First-principles data

formula & symmetry & case & theory & result & experiment \\
\hline
BaMo$_6$S$_8$ & No. 148 & - & DFT (r2SCAN) & a 9.368 angstrom; lattice parameter c 11.85 angstrom; density 5.363 g/cc; mean nearest-neighbor separation 2.456 angstrom; minimum distance from Ba to its nearest neighbors 2.991 angstrom; distance from barium to the furthest atom in its first coordination sphere 3.252 angstrom & a = 9.31, c = 11.7 Å (rhombohedral, hexagonal axes) \\
GeSiO4 & Cmmm & -1.2% uniaxial strain along [100] & DFT (PBE) & a 6.053 angstrom; unit-cell parameter b 6.192 angstrom; lattice parameter c 2.813 angstrom; density 5.188 g/cc; mean nearest-neighbor separation 1.814 angstrom; minimum distance from O to its nearest neighbors 1.796 angstrom & - \\
Cr2Cu9Sb3 & Pm & - & DFT (PBE) & a 4.967 angstrom; unit-cell parameter b 4.386 angstrom; lattice parameter c 9.872 angstrom; conventional-cell β 104.4 degrees & - \\
AgCu4NiSn2 & Amm2 & -0.5% biaxial strain in the (100) plane & DFT (PBEsol) & a 4.376 angstrom; unit-cell parameter b 5.489 angstrom; lattice parameter c 9.501 angstrom; density 9.579 g/cc; mean nearest-neighbor separation 2.629 angstrom; minimum distance from Ni to its nearest neighbors 2.644 angstrom & - \\